DFT results

Q: What does LDA give for monoclinic Nb$_{2}$VMo [C2]?
A: The theoretical band-gap energy is 0.0 eV.

Q: What does HSE give for triclinic LiC$_{2}$HO$_{2}$ [P$\bar{1}$] (+3% strain along [100], no Poisson relaxation) (remark: doubtful: the step to a band edge, which was taken from another method's bands, may not hold here)?
A: The theoretical band-gap energy is 4.7 eV.

Q: What does GW (G0W0@HSE06) give for wolframite-type scandium tantalate (uniaxial [010] strain of -3%)?
A: The theoretical band-gap energy is 6.4 eV.

Q: What does HSE give for orthorhombic ScGaAl$_{3}$N$_{5}$ [Imm2]?
A: The theoretical band-gap energy is 3.8 eV.

Q: What does DD-PBE0 give for monoclinic KLiSnS$_{2}$ [C2/m]?
A: The theoretical band-gap energy is 2.9 eV.

Q: What does HSEsol give for monoclinic Cu$_{2}$ZnSiO$_{4}$ [C2/m]?
A: The theoretical band-gap energy is 2.6 eV.

Task: estimate the HSE result for tetragonal LiGaSnS$_{4}$ [I$\bar{4}$].
Answer: theoretical band-gap energy 3.4 eV

Q: What does LDA give for orthorhombic RbBa$_{2}$TaO$_{5}$ [Immm] (+1.6% isotropic strain within the (010) plane)?
A: The theoretical band-gap energy is 3.0 eV.